Calculated properties

UppASD on a fit to orders in HSE06 predicts that KAgFeF6 in I-4, #82 (couplings: orders-hse06, transition: Néel, kelvin: 300) has a frequency of the highest magnons at 300 K of 60.4 THz, a width of the highest magnons' line at 300 K of 6.0 THz and a Néel temperature that the spin dynamics takes of 567 K.
UppASD on a fit to orders in HSE06 predicts that SrFe2O4 in P21, #4 (couplings: orders-hse06, transition: Néel, kelvin: 300) has a frequency of the highest magnons at 300 K of 26.3 THz, a width of the highest magnons' line at 300 K of 1.3 THz and a Néel temperature that the spin dynamics takes of 971 K.
UppASD on a fit to orders in HSE06 gives KCuFeO2F2 in P4/nmm, #129 (couplings: orders-hse06, transition: Néel, kelvin: 300) a frequency of the highest magnons at 300 K of 35.7 THz, a width of the highest magnons' line at 300 K of 9.5 THz and a Néel temperature that the spin dynamics takes of 367 K.